First-principles data

When acetylacetone (enol) adsorbed on Si(100)-2×1:H, with a single H on every dimer atom (1.18 nm² surface unit cell, gas-phase pressure of 10 Pa) is calculated with transition-state theory on optB88-vdW//r2SCAN+rVV10 (remark: not checked against measurements), the log10 of the equilibrium site occupancy (fraction of sites) by the intact molecule at 250 °C, neglecting reactions is -8.7. When a top Ni atom (originally bonded to 5 O) carrying 2 acac (the surface has 2 H on its O atoms) on clean NiO(100) surface (1.38 nm^2 surface supercell) is calculated with r2SCAN+rVV10 (remark: crowded by its periodic images), the Ni Bader charge is 1.29 e, the summed ligand Bader charge is -1.44 e, the outward relaxation of the Ni atom is 1.22 Å, the shortest Ni–surface bond length is 1.94 Å and the CN of Ni to the surface (remaining bonds, excluding ligands) is 2. When the reaction [C4H10O3P]* + Mo(cht)(CO)3 → [C4H10O3P]Mo(cht)(CO)2* + CO (Mo(cht)(CO)3 = tricarbonyl(cycloheptatriene)molybdenum) at a full inhibitor layer of butylphosphonic acid (bound by BuPO3H2 + OH* → PC4H10O3* + H2O; 5.4 per nm²), less one molecule per cell, on amorphous Al2O3 with 7.2 OH per nm² (1.11 nm² cell, gas at 10 Pa) is calculated with transition-state theory on r2SCAN+rVV10 (remark: not checked against measurements; an unconfirmed saddle; one patch of a glass that a learned potential made; the reference layer relaxed to a lower form; the slab has a lower form; with estimated vibrations), the Arrhenius activation energy for reaction from the adsorbed state (250 °C) is 2.11 eV, the log10 of the forward prefactor in s⁻¹ at 250 °C, with the adsorbed state as the initial state is 11.8, the decadic logarithm of the rate coefficient in s⁻¹ for reaction out of the adsorbed state at 250 °C is -8.5, the log10(k_rev/s⁻¹) at 250 °C is 11.4 and the log10 γ (γ = reaction probability per collision) at 250 °C is -20.8. We ran r2SCAN+rVV10 on the reaction Hf-O + NH3 → Hf-NH2 + H-O of one molecule with one Hf-O bond in HfSiO4 in non-crystalline form (at one 1.97 Å bond picked for a low transition state and for a low product, with the attacked Hf bonded to 6 O, and the leaving O to 2 Hf at an angle of 107° to the bond, before the molecule comes) (remark: a learned potential made the glass) and found that its attacked-Hf Bader charge is 2.64 e and its net Bader charge on the departing O is -1.21 e. We ran DD-RSH-CAM on Mg on Zr's site in HfZrO4 in P21 (an ordered alloy) and found that its transition level ε(0/2-) measured from the VBM is 2.09 eV and its transition level ε(0/2-) measured down from the CBM is 4.65 eV. We ran r2SCAN + T-matrix and Boltzmann transport on the P_i defect in zinc blende GeSi in #216 (ordered host, 1×10²⁰ defects per cm³ in charge state +1, excluding free-carrier scattering) (remark: this method missed its lab check on dopants that give free carriers; the real, disordered material conducts heat much less well; rough, as an atom is too loosely held to be harmonic) and found that its lattice thermal conductivity suppression (1 − κL/κL,0) at 300 K is 59 % and its defect-induced thermal resistivity at 300 K is 11 m K/kW. When the gas-phase dissociation Ta(NtBu)(OH) → Ta(OH) + NtBu is calculated with B2GP-PLYP-D3(BJ)//ωB97X-D3(BJ) (remark: not checked against measurements; spin-contaminated), the bond strength (BDE, 0 K) is 6.42 eV. When the P_Si defect in beta-Si3N4 (overall spin moment 0 μB when the defect charge is +1, 1 μB when it is 0) is calculated with HISS (remark: one charge is never the lowest (negative U); such values missed their lab check), the structural relaxation energy of the q = +1 state from the atomic positions of the q = 0 state is 2.11 eV, the electron–phonon coupling strength (Huang–Rhys factor) in charge state +1, from the geometry of charge state 0 is 31, the effective vibrational energy ħΩ of the charge +1 state along the +1/0 configuration coordinate is 65 meV, the effective vibrational energy ħΩ of the charge 0 state along the +1/0 configuration coordinate is 59 meV and the emission bandwidth at 0 K for hole capture by a center of charge 0 is 0.92 eV. When the reaction Si-N + NH3 → Si-NH2 + H-N of one molecule with one Si-N bond in hydrogenated amorphous silicon carbonitride (a-SiCN:H, 21 at.% H, Si46N32C26H28 cell) (one representative 1.86 Å bond, attacked Si coordinated by 2 N and 2 C, leaving N by 3 Si at 117° and 128° to that bond) is calculated with rev-vdW-DF2 on r2SCAN+rVV10 geometries (remark: the same calculation in r2SCAN+rVV10 missed its lab check on reaction energies; the glass is a bond-switching model; other bonds change too; this glass's gap and easiest reactions may be those of defects; counted from a lower form of the glass), the E(product) − E(empty glass) − E(free molecule) is 1.30 eV. We ran DD-PBE0 on one added water molecule (whole or as two hydroxyls) in amorphous In-Ga-Zn oxide (In:Ga:Zn = 3:1:1) (remark: a learned potential made the glass; not checked against measurements, and a related check on crystals missed) and found that its standard deviation over sites beside voids of the energy as two hydroxyls less that as the whole molecule is 0.29 eV. When a surface Zn atom (bonded to 2 O, and to Ru of the adsorbate; 0.9 Å below the adsorbate-free surface's top heavy atom) beside intact adsorbed Ru(EtCp)2 on pristine surface of amorphous InGaZnO4 (surface coverage 0.86 nm⁻²) is calculated with r2SCAN on r2SCAN+rVV10 geometries (remark: one small patch, and a learned potential made the glass; a bond of the surface opens), the Q_Bader of Zn (ground state) is 1.08 e and the Q_Bader of Zn (final state, incl. core-hole charge) is 1.55 e. We ran ωB97M-V//ωB97X-D3(BJ) on gaseous Ir(C5Me5)(CO)⁻ (anion of: carbonyl(pentamethylcyclopentadienyl)iridium) and found that its multiplicity of the most stable spin state is 2. When the decomposition of surface-bound CCHCHC to 2 surface-bound CHC fragments on the Ru(10-15) facet is calculated with optB88-vdW//rev-vdW-DF2 (remark: the same calculation in rev-vdW-DF2 missed its lab check), the activation barrier relative to the adsorbed reactant is 0.84 eV. We ran DFT-r2SCAN on interstitial F at the metastable form of the coincidence interface of Al-terminated θ-CuAl2(001) with Ta-terminated WC-type TaN(0001) (most stable site, one solute atom per 1.08 nm², matched at 3:15 surface cells, rotated by 15°, TaN strained by 0.1% and -3.7%) (remark: an idealized interface, with no sites tried inside the TaN; the clean interface may be only metastable) and found that its shortest F-Al distance from the solute is 1.80 Å, its atoms-in-molecules (AIM) charge of the F solute atom is -1.04 e and its Voronoi volume of the F solute is 14.4 Å³. We ran PBEsol on r2SCAN+rVV10 geometries on a ferroelectric Pca2_1 Hf0.5Zr0.5O2(001) film sandwiched between C-terminated TiC(111) electrodes under short-circuit conditions (8 cation planes thick, ordered alloy, rock-salt TiC strained to fit the film, single domain, polarization counted from cubic fluorite) (remark: the same calculation in HSE06 missed its lab check; an electrode reconstructed; an interface reacted) and found that its electron barrier height for polarization directed away from the interface is 1.74 eV, its n-type SBH (polarization into the interface) is 1.95 eV, its Schottky barrier for holes ΦBp (P away from the contact) is 2.35 eV and its φBp at the interface where P points from the film into the electrode is 2.14 eV. We ran rev-vdW-DF2 on a single Ru-for-Ti substitution 4.7 Å under the terminating Si plane of C54 TiSi2(111) (cell edges a₀ < b₀ < c₀) (remark: the clean surface is partly reconstructed) and found that its vertical position of Ru above the clean surface's outermost atoms is -4.74 Å, its distance of Ru from the ideal lattice position is 0.06 Å, its d_min(Ru–Si) is 2.52 Å, its q_Bader(Ru) is -0.68 e and its maximum host-atom displacement is 0.13 Å. We ran HSE06-D3(BJ)//r2SCAN+rVV10 with a ωB97M-V cluster correction on the etch step (*O)SiF3 + H2(g) → *OH + SiHF3(g) (H2 breaking the last Si-O back bond; once the site has reacted with 1 HF) on low-quartz SiO2 (0001) surface covered with geminal silanols at 9.7 OH groups per nm² (supercell cross-section 1.44 nm²) (remark: not checked against measurements) and found that its ΔE_ads prior to reaction (< 0 when bound) is -0.10 eV, its energy of the separated products relative to the separated reactants is 1.06 eV, its energy of the adsorbed products relative to the separated reactants is 0.65 eV and its desorption energy of the gas-phase product is 0.41 eV. When the initially bare GaAs(110) surface at HF coverage of 0.7 nm⁻² (1.35 nm^2 surface supercell) is calculated with r2SCAN+rVV10, the average Bader charge, before surface modification, on surface As atoms that receive 1 added H is -0.63 e, the mean Bader charge of surface As bonded to 1 added H, after modification is -0.30 e, the average initial length of the As–Ga back bonds left unbroken by the modification, for surface As atoms that bond to 1 added H is 2.435 Å and the average backbond length to Ga after the modification for surface As bound to 1 of the added H (intact backbonds only) is 2.477 Å. We ran r2SCAN+rVV10 on tetragonal (P42/nmc) HfO2 co-doped with Al on 12.5% and Si on 6.25% of the cation sites, with compensating vacancies on 3.12% of the O sites (zero pressure, one Hf26Al4Si2O62 SQS) (remark: not checked against measurements; the tetragonal cell is distorted, and is tetragonal only on average) and found that its B_VRH is 179 GPa and its modulus of rigidity (Hill average) is 51 GPa. We ran B2GP-PLYP-D3(BJ)//ωB97X-D3(BJ) on the gas-phase dissociative electron attachment e⁻ + GeCl3(OtBu) → GeCl3⁻ + OtBu (remark: not checked against measurements) and found that its reaction threshold energy from thermochemistry at 0 K is 0.01 eV. When V_N in BN in #216 (charge state +3, free-carrier scattering neglected) is calculated with r2SCAN + T-matrix and Boltzmann transport (remark: this method missed its lab check on dopants that give free carriers; the defect's scattering is probably a little low; a lower structure may have been missed; this charge state may not be the stable one), the concentration of defects at which the phonon thermal conductivity at 300 K falls by 10% is 4.6e+18 cm⁻³ and the concentration of defects at which the phonon thermal conductivity at 300 K falls by 50% is 6e+19 cm⁻³. When single Li atom on free-standing ML 1H-NbS2 with one empty S column is calculated with r2SCAN+rVV10 on rev-vdW-DF2 geometries (remark: this method missed its lab check; noisy, as this method makes the sheet falsely magnetic), the transition-state energy for penetration relative to the free atom is -0.70 eV and the transition-state energy for passing through the sheet, relative to an adatom on the pristine sheet is 2.96 eV. We ran r2SCAN with a full core hole on an O atom (of a hydroxyl; neighbours In at 2.11 Å (which has 6 O), In at 2.13 Å (6 O); H at 0.973 Å; 0.97 Å from the defect) at interstitial H (charge +1; as a hydroxyl; nearest metals In at 2.6 Å, In at 2.6 Å, Ga at 2.7 Å, In at 3.1 Å and Zn at 3.2 Å) in amorphous In-Ga-Zn oxide (In:Ga:Zn = 10:1:1) (1 eV broadening, energy scale calibrated to ZnO's measured peak) (remark: not checked against measurements; a learned potential made the glass) and found that its X-ray absorption cross-section σ at O K-edge peak 1 of 2 is 1.38 Mb and its O K-edge XAS intensity at the top of peak 2 of 2 (as a cross section) is 0.41 Mb. We ran DFT-r2SCAN on Mo in place of Si at the MoSi2(110) (tetragonal) / TaN(0001) (WC-type, Ta-terminated) coincidence interface (1 antisite/0.71 nm², 4:9 surface-cell match, twist angle 0.1°, strain in TaN of 2.8% and 2.5%) (remark: this method missed its lab check; an idealized interface, with no sites tried inside the TaN; the host has moments that may be an artifact; the conductor would break within itself first) and found that its antisite-induced change in W_sep per atom, Rice–Wang thermodynamic model, antisite on the TaN fracture surface (negative if embrittling) is 1.25 eV and its change in W_sep per unit area, antisite on the TaN side after fracture is 0.28 J/m2.